Simulation summary

Task: estimate the LAK on r2SCAN geometries result for a Ga atom (bonded to 4 O; 1.79 Å from the defect) at an O vacancy (charge +2; the missing O was bonded to 3 Ga; nearest metals Ga at 1.8 Å, Ga at 2.3 Å, Ga at 2.4 Å, Ga at 2.5 Å and In at 3.5 Å) in amorphous ternary oxide containing indium and gallium in a mole ratio of 1 to 5 (remark: such values missed their lab check; a learned potential made the glass).
Answer: ⁷¹Ga quadrupolar coupling constant C_Q 7.9 MHz

Q: What does HSE06 on r2SCAN geometries give for a Ga atom (bonded to 5 O; to 4 O without the defect; 3.15 Å from the defect) at an O vacancy holding one H (charge +1; as H on metal; the missing O was bonded to 3 Ga; nearest metals Ga at 1.7 Å, Ga at 2.7 Å, Ga at 2.8 Å, Ga at 3.1 Å and Ga at 3.4 Å) in amorphous Ga-Zn oxide (Ga:Zn = 5:1) (remark: such values missed their lab check; a learned potential made the glass)?
A: The ⁷¹Ga quadrupolar coupling constant C_Q is -16.1 MHz.

Task: estimate the HSE06 on r2SCAN geometries result for a Ga atom (neighbours O at 1.83, 1.86 and 1.89 Å; H at 1.62 Å; nearest metal Ga at 2.81 Å; 1.62 Å from the defect) at an O vacancy with one H 3.4 Å away (charge -1; as H on metal; the missing O was bonded to 2 In, 1 Ga and 1 Zn; the metals nearest to the vacant site are In at 1.5 Å, In at 1.8 Å, In at 2.6 Å, In at 2.8 Å and Ga at 3.4 Å) in amorphous 2:3:1 indium-gallium-zinc oxide (remark: such values missed their lab check; a learned potential made the glass; metals trap two of the electrons, and in HSE06 such forms are almost never as stable as charge +1).
Answer: ⁷¹Ga quadrupolar coupling constant C_Q 15.7 MHz and electric field gradient asymmetry parameter 0.82

Q: What does HSE06 on r2SCAN geometries give for a Ga atom (bonded to 4 O; 3.49 Å from the defect) at an O vacancy (charge 0; the missing O was bonded to 3 Ga; nearest metals Ga at 1.4 Å, Ga at 1.9 Å, Ga at 2.7 Å, Zn at 3.2 Å and Ga at 3.5 Å) in amorphous Ga-Zn oxide (Ga:Zn = 2:1) (remark: such values missed their lab check; a learned potential made the glass)?
A: The ⁷¹Ga quadrupolar coupling constant C_Q is 30.4 MHz.

Q: What does LAK on r2SCAN geometries give for a Ga atom (bonded to 4 O; 3.50 Å from the defect) (the higher in coupling of 2 such) at an O vacancy holding two H (charge +2; as one H on metal and a hydroxyl; the missing O was bonded to 2 In and 1 Ga; nearest metals Ga at 1.9 Å, In at 2.7 Å, Ga at 3.0 Å, Ga at 3.2 Å and In at 3.4 Å) in amorphous ternary oxide containing indium and gallium in a mole ratio of 1 to 2 (remark: such values missed their lab check; a learned potential made the glass)?
A: The ⁷¹Ga quadrupolar coupling constant C_Q is 18.0 MHz.

Q: What does LAK on r2SCAN geometries give for a Ga atom (bonded to 4 O; 3.68 Å from the defect) at an O vacancy holding one H (charge +1; as H on metal; the missing O was bonded to 1 In and 2 Ga; nearest metals Ga at 2.1 Å, In at 2.5 Å, Ga at 2.6 Å, Ga at 3.2 Å and Ga at 3.4 Å) in amorphous 1:4:1 indium-gallium-zinc oxide (remark: such values missed their lab check; a learned potential made the glass)?
A: The ⁷¹Ga quadrupolar coupling constant C_Q is 20.2 MHz.

Task: estimate the LAK on r2SCAN geometries result for a Ga atom (bonded to 5 O; 3.35 Å from the defect) at an O vacancy (charge +2; the missing O was bonded to 3 In; nearest metals In at 2.3 Å, In at 2.6 Å, Ga at 2.9 Å, In at 3.3 Å and Ga at 3.4 Å) in amorphous ternary oxide containing indium and gallium in a mole ratio of 2 to 1 (remark: such values missed their lab check; a learned potential made the glass; the sign means little, as η is near 1).
Answer: ⁷¹Ga quadrupolar coupling constant C_Q -12.2 MHz

Task: estimate the LAK on r2SCAN geometries result for a Ga atom (bonded to 5 O at 1.86 to 2.17 Å) in amorphous In-Ga oxide (In:Ga = 3:1) (defect-free, quenched sample 8) (remark: such values missed their lab check; a learned potential made the glass).
Answer: ⁷¹Ga quadrupolar coupling constant C_Q 18.2 MHz

Q: What does r2SCAN give for a Ga atom (bonded to 5 O; 3.94 Å from the defect) at interstitial H (charge -1; as H on metal; nearest metals In at 1.8 Å, In at 1.9 Å, In at 2.7 Å, In at 3.0 Å and Zn at 3.2 Å) in amorphous 3:2:1 indium-gallium-zinc oxide (remark: such values missed their lab check; a learned potential made the glass; usually not the lowest form at this charge)?
A: The ⁷¹Ga quadrupolar coupling constant C_Q is 18.8 MHz and the electric field gradient asymmetry parameter is 0.37.